With r2SCAN+U+rVV10, we obtain for Tl2MnBr4Cl (P4/mmm) a density of states at the Fermi energy of 0.16 per eV per atom.
Calculations on Li2Ni3TeO8 (C2/m) with r2SCAN+U yield an electron effective mass along a of 1.9 m_0, an electron effective mass along b of 2.3 m_0 and a m_e* (⊥ ab) of 15 m_0.
Calculations on SrCF (C2/m, monoclinic) with r²SCAN yield a calculated direct band gap of 4.15 eV.
Calculations on La2MnPt9 (P4/mmm, tetragonal) with r²SCAN yield a calculated band gap E_g of 0.00 eV.
With r²SCAN, we obtain for NiZn2Al (Pmmn, orthorhombic) an interband ε_2 at 3 eV of 18 and an interband ε_2 at 5 eV of 9.6.
With r²SCAN, we obtain for YPd2Ga5 (Immm) a reflectance (λ = 450 nm) of 63 %, a reflectance (λ = 550 nm) of 63 %, a reflectance (λ = 633 nm) of 61 % and a reflectance (λ = 650 nm) of 61 %.
Calculations on LiNbRhIn (F-43m, cubic) with r²SCAN yield a modulus of elasticity in shear of 70.0 GPa, a Young's modulus E of 182 GPa, a transverse contraction ratio of 0.30, a ρ of 8.39 g/cm3, a bulk modulus −V(∂P/∂V) of 149 GPa and an A^U of 0.54.
With r²SCAN, we obtain for Pd2InBi (Pbcm, orthorhombic) a 4d orbital population per Pd atom (occupied states) of 9.3, a centroid of the occupied Pd 4d PDOS (E_F = 0) of -3.18 eV, a 5s orbital population per In atom (occupied states) of 1.3, a centroid of the occupied In 5s PDOS (E_F = 0) of -5.54 eV, a 5p orbital population per In atom (occupied states) of 1.8 and a centroid of the occupied In 5p PDOS (E_F = 0) of -3.02 eV.
Calculations on HfTe (Pnma, orthorhombic) with r²SCAN yield an elastic stiffness constant C44 of 58.4 GPa, an elastic stiffness constant C55 of 64.7 GPa and an elastic stiffness constant C66 of 87.9 GPa.
Calculations on C26H22Br2N2O4 (P-1) with HSE yield a calculated direct band gap of 4.51 eV and a calculated band gap with SOC of 4.43 eV.
With r²SCAN, we obtain for ordered W0.25Mo0.75B (Amm2, orthorhombic) an elastic stiffness constant C44 of 231 GPa, an elastic stiffness constant C55 of 217 GPa and an elastic stiffness constant C66 of 253 GPa.
Calculations on Ba2SiN2 (Cmce, orthorhombic) with r²SCAN yield a modulus of elasticity in shear of 20.2 GPa, a Young's modulus E of 53.9 GPa, a transverse contraction ratio of 0.33, a ρ of 5.05 g/cm3, a bulk modulus −V(∂P/∂V) of 50.4 GPa and an A^U of 1.5.
With r2SCAN+U, we obtain for orthorhombic GdTiO3 an elastic stiffness constant C11 of 278 GPa, an elastic stiffness constant C12 of 152 GPa, an elastic stiffness constant C13 of 160 GPa, an elastic stiffness constant C22 of 278 GPa, an elastic stiffness constant C23 of 115 GPa and an elastic stiffness constant C33 of 283 GPa.
Calculations on TaMn4Ru (F-43m) with r²SCAN yield a Fermi-level density of states g(E_F) in the presence of SOC of 0.65 per eV per atom and an atomization energy per atom with SOC of 4.42 eV atom⁻¹.
Calculations on CaCuSb (P6_3/mmc, hexagonal) with r²SCAN yield an elastic stiffness constant C11 of 148 GPa, an elastic stiffness constant C12 of 47.4 GPa, an elastic stiffness constant C13 of 25.8 GPa, an elastic stiffness constant C33 of 70.7 GPa and an elastic stiffness constant C44 of 31.3 GPa.
Calculations on RbMnAsCl6 (P312) with HSE yield a calculated band gap E_g of 4.45 eV.
With r²SCAN, we obtain for V5MoSb2 (P-4m2) a magnetization M of 0.00 μ_B/atom.
With r2SCAN+rVV10, we obtain for C8H13CdCl2N5O4 (P-1, triclinic) a B/G of 2.86, a longitudinal wave velocity of 3.88 km s⁻¹, a shear-wave speed c_s of 1.90 km s⁻¹, an average sound speed v_avg of 2.13 km s⁻¹, a Debye temperature (Θ_D) of 295 K and an amorphous limit of the lattice thermal conductivity of 0.92 W/m·K.
With r²SCAN, we obtain for BiGaTeO6 (P312, trigonal) an electric field gradient V_zz at Bi of -9.90 ×10²¹ V/m², a quadrupole asymmetry parameter for bismuth of 0.00, a Bi NQCC (absolute value) of 101 MHz, a frequency of the uppermost Bi NQR line of 16.8 MHz, an electric field gradient V_zz at Ga of 2.15 ×10²¹ V/m² and a quadrupole asymmetry parameter for gallium of 0.00.
Calculations on Mn2NbV3O12 (Pm, monoclinic) with HSE yield a maximum magnitude of the atomic-sphere moment μ(Mn) of 4.14 μ_B and a maximum magnitude of the atomic-sphere moment μ(V) of 0.12 μ_B.
With r²SCAN, we obtain for Ti5Al11 (P4mm) a real part of the relative permittivity at 633 nm of 2.7 and an imaginary relative permittivity (2nk) at 633 nm of 24.
Calculations on Rb2Hf(PO4)2 (P-3, trigonal) with r²SCAN yield an effective mass of electrons in the (001) plane of 0.58 m_0 and an electron effective mass along c of 0.70 m_0.
With r²SCAN, we obtain for Ca2AuN (R3m, rhombohedral) a modulus of elasticity in shear of 32.1 GPa, a Young's modulus E of 81.8 GPa, a transverse contraction ratio of 0.28, a ρ of 6.01 g/cm3, a bulk modulus −V(∂P/∂V) of 60.9 GPa and an A^U of 0.05.
Calculations on Zr2TaMo (P4mm) with r²SCAN yield an E_f of 0.01 eV atom⁻¹.
With r2SCAN+rVV10 shifted to the HSE06 gap, we obtain for CsCrP2Se3S4 (C2) an index of refraction for c-polarized light (589 nm) of 2.35, a refractive index along the b axis at 589 nm of 2.53 and a n(589 nm) for E ⊥ bc of 2.67.
With r²SCAN, we obtain for Y2O2Se (P6_3/mmc, hexagonal) a modulus of elasticity in shear of 64.9 GPa, a Young's modulus E of 165 GPa, a transverse contraction ratio of 0.27, a ρ of 5.53 g/cm3, a bulk modulus −V(∂P/∂V) of 119 GPa and an A^U of 0.09.
Calculations on SrO3 (Aea2) with r²SCAN yield an electron effective mass m* of 1.30 m_0.
Calculations on CaAu2SnGe (P4/nmm, tetragonal) with r²SCAN yield a 4s orbital population per Ge atom (occupied states) of 1.6, a centroid of the occupied Ge 4s PDOS (E_F = 0) of -8.90 eV, a 4p orbital population per Ge atom (occupied states) of 3.4 and a centroid of the occupied Ge 4p PDOS (E_F = 0) of -3.33 eV.
With r²SCAN, we obtain for LaYCo (P2_1/m, monoclinic) a density of states at the Fermi energy of 1.07 per eV per atom.
Calculations on ZnAlAsSe (R3m) with HSE yield a calculated band gap E_g of 2.42 eV.
With HSE, we obtain for TbTm3(PO4)4 (Cm, monoclinic) (remark: 4f levels left out) a calculated band gap E_g of 8.08 eV.
With r²SCAN, we obtain for AgPH2S4 (P1, triclinic) a hole mass m_h at 6 degrees from [110] of 1.6 m_0, a hole mass m_h at 11 degrees from [1−1−1] of 2.6 m_0 and a hole mass m_h at 8 degrees from [1−11] of 3.0 m_0.